Simulation summary

## PbLa2O4 (Cmcm, #63)
r²SCAN results
electron effective mass m*: 0.65 m0